DFT results

| Formula | Case | Method | Remark | Result |
|---|---|---|---|---|
| a-InGaZnO4 | O atom (bonded to 2 Ga and 2 Zn; 3.13 Å from the defect) at interstitial H (charge +1; as a hydroxyl; nearest metals In at 2.5 Å, Ga at 2.5 Å, Zn at 2.5 Å, In at 2.5 Å and In at 3.0 Å) | DFT-r2SCAN | such values missed their lab check; a learned potential made the glass | quadrupole coupling C_Q of ¹⁷O 2.14 MHz; field-gradient asymmetry η 0.40 |
| amorphous ternary oxide containing indium and gallium in a mole ratio of 1 to 1 | O atom (bonded to 2 In and 1 Ga; 3.50 Å from the defect) at an O vacancy (charge 0; the missing O was bonded to 3 In; nearest metals In at 1.7 Å, In at 1.9 Å, In at 2.6 Å, Ga at 3.4 Å and Ga at 3.5 Å) | DFT-r2SCAN | such values missed their lab check; a learned potential made the glass | quadrupole coupling C_Q of ¹⁷O 4.36 MHz; field-gradient asymmetry η 0.82 |
| amorphous ternary oxide containing indium and gallium in a mole ratio of 3 to 1 | O atom (bonded to 4 In; to 3 In without the defect; 2.47 Å from the defect) at interstitial H (charge -1; as H on metal; nearest metals In at 1.8 Å, In at 2.0 Å, Ga at 2.4 Å, In at 2.9 Å and In at 3.5 Å) | LAK on r2SCAN geometries | such values missed their lab check; a learned potential made the glass; usually not the lowest form at this charge; includes a lasting rearrangement of the glass | quadrupole coupling C_Q of ¹⁷O 3.30 MHz |
| amorphous In-Ga-Zn oxide (In:Ga:Zn = 1:3:2) | O atom (bonded to 2 Ga and 1 Zn; 3.42 Å from the defect) at interstitial H (charge -1; as a hydroxyl; nearest metals Zn at 2.4 Å, In at 2.7 Å, Ga at 2.7 Å, Zn at 2.7 Å and In at 2.8 Å) | DFT-r2SCAN | such values missed their lab check; a learned potential made the glass; metals trap two of the electrons, and in HSE06 such forms are almost never as stable as charge +1; includes a lasting rearrangement of the glass | quadrupole coupling C_Q of ¹⁷O -5.42 MHz; field-gradient asymmetry η 0.45 |
| amorphous ternary oxide containing indium and gallium in a mole ratio of 1 to 2 | O atom (bonded to 1 In and 2 Ga; 1.80 Å from the defect) at interstitial H (charge +1; as a hydroxyl; nearest metals Ga at 2.3 Å, In at 2.5 Å, In at 2.5 Å, Ga at 2.7 Å and Ga at 2.9 Å) | HSE06 on r2SCAN geometries | such values missed their lab check; a learned potential made the glass | quadrupole coupling C_Q of ¹⁷O -4.73 MHz |
| amorphous In-Ga-Zn-O (In:Ga:Zn = 1:1:2) | O atom (bonded to 2 In, 1 Ga and 1 Zn; 3.64 Å from the defect) at interstitial H (charge -1; as H on metal; nearest metals Zn at 1.8 Å, In at 1.9 Å, Zn at 2.9 Å, Ga at 3.0 Å and Zn at 3.2 Å) | HSE06 on r2SCAN geometries | such values missed their lab check; a learned potential made the glass; usually not the lowest form at this charge | quadrupole coupling C_Q of ¹⁷O 2.75 MHz |
| amorphous In-Ga-Zn oxide (In:Ga:Zn = 5:1:6) | O atom (bonded to 4 In; 2.72 Å from the defect) at interstitial H (charge -1; as a hydroxyl; nearest metals Zn at 2.4 Å, In at 2.6 Å, In at 2.8 Å, In at 2.9 Å and In at 3.1 Å) | LAK on r2SCAN geometries | such values missed their lab check; a learned potential made the glass; metals trap two of the electrons, and in HSE06 such forms are almost never as stable as charge +1; includes a lasting rearrangement of the glass | quadrupole coupling C_Q of ¹⁷O 2.45 MHz |
| amorphous In-Ga-Zn oxide (In:Ga:Zn = 3:1:2) | O atom (bonded to 1 In, 1 Ga and 2 Zn at 1.90 to 2.17 Å), defect-free, quenched sample 2 | HSE06 on r2SCAN geometries | such values missed their lab check; a learned potential made the glass | quadrupole coupling C_Q of ¹⁷O -3.10 MHz |
| amorphous In-Ga-Zn oxide (In:Ga:Zn = 4:2:3) | O atom (bonded to 1 In, 1 Ga and 2 Zn at 1.92 to 2.10 Å), defect-free, quenched sample 5 | HSE06 on r2SCAN geometries | such values missed their lab check; a learned potential made the glass; the sign means little, as η is near 1 | quadrupole coupling C_Q of ¹⁷O -1.53 MHz |
| amorphous In-Ga-Zn-O (In:Ga:Zn = 2:1:1) | O atom (bonded to 1 In, 1 Ga and 1 Zn at 1.83 to 2.13 Å), quenched sample no. 2, free of defects | r2SCAN with semicore states | such values missed their lab check; a learned potential made the glass | quadrupole coupling C_Q of ¹⁷O 4.98 MHz |
| amorphous In-Ga-Zn-O (In:Ga:Zn = 1:2:1) | O atom (bonded to 3 In and 1 Ga at 1.85 to 2.53 Å), quenched sample no. 2, free of defects | DFT-r2SCAN | such values missed their lab check; a learned potential made the glass; the sign means little, as η is near 1 | quadrupole coupling C_Q of ¹⁷O 3.85 MHz; field-gradient asymmetry η 0.90 |
| amorphous In-Ga-Zn-O (In:Ga:Zn = 5:1:3) | O atom (bonded to 3 In and 1 Zn; 3.53 Å from the defect) at an O vacancy (charge +2; the missing O was bonded to 2 In and 1 Zn; nearest metals Zn at 2.2 Å, In at 2.3 Å, In at 2.7 Å, Zn at 3.2 Å and In at 3.3 Å) | DFT-r2SCAN | such values missed their lab check; a learned potential made the glass | quadrupole coupling C_Q of ¹⁷O -1.23 MHz; field-gradient asymmetry η 0.79 |
| amorphous In-Ga-Zn-O (In:Ga:Zn = 1:1:4) | O atom (bonded to 2 In and 1 Ga; to 3 In and 1 Ga without the defect; 2.18 Å from the defect) at an O vacancy (charge +2; the missing O was bonded to 1 In, 1 Ga and 1 Zn; nearest metals Ga at 1.9 Å, In at 2.1 Å, Zn at 2.3 Å, Zn at 3.2 Å and Zn at 3.3 Å) | LAK on r2SCAN geometries | such values missed their lab check; a learned potential made the glass; includes a lasting rearrangement of the glass | quadrupole coupling C_Q of ¹⁷O 3.95 MHz |
| amorphous In-Ga-Zn-O (In:Ga:Zn = 2:2:1) | O atom (bonded to 2 In and 2 Ga at 1.89 to 2.39 Å), quenched sample no. 2, free of defects | HSE06 on r2SCAN geometries | such values missed their lab check; a learned potential made the glass | quadrupole coupling C_Q of ¹⁷O 2.90 MHz |
| amorphous ternary oxide containing gallium and zinc in a mole ratio of 1 to 2 | O atom (bonded to 2 Ga and 2 Zn at 1.87 to 2.18 Å), quenched sample no. 2, free of defects | DFT-r2SCAN | such values missed their lab check; a learned potential made the glass | quadrupole coupling C_Q of ¹⁷O 3.37 MHz; field-gradient asymmetry η 0.80 |
| amorphous ternary oxide containing indium and zinc in a mole ratio of 1 to 5 | O atom (neighbours Zn at 1.88 Å (which has 4 O), Zn at 1.93 Å (4 O), In at 2.07 Å (5 O); 3.32 Å from the defect) at an O vacancy (charge 0; the missing O was bonded to 3 In; nearest metals In at 1.8 Å, In at 1.9 Å, In at 2.3 Å, Zn at 3.1 Å and Zn at 3.2 Å) | DFT-r2SCAN | such values missed their lab check; a learned potential made the glass | quadrupole coupling C_Q of ¹⁷O 4.18 MHz; field-gradient asymmetry η 0.55 |
| a-Ga2O3 | O atom (bonded to 3 Ga; 3.75 Å from the defect) at an O vacancy (charge +2; the missing O was bonded to 3 Ga; nearest metals Ga at 1.9 Å, Ga at 2.1 Å, Ga at 2.3 Å, Ga at 3.0 Å and Ga at 3.1 Å) | DFT-r2SCAN | such values missed their lab check; a learned potential made the glass; includes a lasting rearrangement of the glass | quadrupole coupling C_Q of ¹⁷O 5.38 MHz; field-gradient asymmetry η 0.77 |
| amorphous ternary oxide containing gallium and zinc in a mole ratio of 5 to 1 | O atom (bonded to 3 Ga; 3.95 Å from the defect) at an O vacancy (charge 0; the missing O was bonded to 3 Ga; nearest metals Ga at 1.6 Å, Ga at 1.6 Å, Ga at 2.3 Å, Ga at 3.3 Å and Ga at 3.7 Å) | HSE06 on r2SCAN geometries | such values missed their lab check; a learned potential made the glass | quadrupole coupling C_Q of ¹⁷O 5.90 MHz |
| a-In2O3 | O atom (bonded to 4 In; 3.08 Å from the defect) at an O vacancy (charge 0; the missing O was bonded to 3 In; nearest metals In at 1.7 Å, In at 2.0 Å, In at 2.6 Å, In at 3.8 Å and In at 3.8 Å) | DFT-r2SCAN | such values missed their lab check; a learned potential made the glass; it may ionize in a larger cell | quadrupole coupling C_Q of ¹⁷O -1.87 MHz; field-gradient asymmetry η 0.45 |
| amorphous ternary oxide containing gallium and zinc in a mole ratio of 1 to 1 | O atom (bonded to 2 Ga and 1 Zn; 3.49 Å from the defect) at interstitial H (charge -1; as a hydroxyl; nearest metals Zn at 2.3 Å, Ga at 2.3 Å, Ga at 2.5 Å, Ga at 3.2 Å and Zn at 3.3 Å) | HSE06 on r2SCAN geometries | such values missed their lab check; a learned potential made the glass; it may ionize in a larger cell; metals trap two of the electrons, and in HSE06 such forms are almost never as stable as charge +1; includes a lasting rearrangement of the glass | quadrupole coupling C_Q of ¹⁷O 5.14 MHz |
| amorphous In-Ga-Zn-O (In:Ga:Zn = 1:3:6) | O atom (bonded to 1 In, 1 Ga and 2 Zn; 3.52 Å from the defect) at interstitial H (charge -1; as a hydroxyl; nearest metals Ga at 2.4 Å, Zn at 2.6 Å, In at 2.7 Å, In at 2.7 Å and Zn at 3.0 Å) | DFT-r2SCAN | such values missed their lab check; a learned potential made the glass; metals trap two of the electrons, and in HSE06 such forms are almost never as stable as charge +1; the sign means little, as η is near 1 | quadrupole coupling C_Q of ¹⁷O 3.80 MHz; field-gradient asymmetry η 0.95 |
| amorphous In-Zn oxide (In:Zn = 2:1) | O atom (bonded to 3 In and 1 Zn; to 3 In without the defect; 3.58 Å from the defect) at an O vacancy (charge +2; the missing O was bonded to 3 In; nearest metals In at 2.2 Å, In at 2.2 Å, In at 2.8 Å, In at 3.3 Å and In at 3.6 Å) | HSE06 on r2SCAN geometries | such values missed their lab check; a learned potential made the glass; includes a lasting rearrangement of the glass | quadrupole coupling C_Q of ¹⁷O -2.84 MHz |
| amorphous In-Ga-Zn-O (In:Ga:Zn = 2:1:3) | O atom (bonded to 3 Zn at 1.93 Å), quenched sample no. 2, free of defects | LAK on r2SCAN geometries | such values missed their lab check; a learned potential made the glass | quadrupole coupling C_Q of ¹⁷O -1.84 MHz |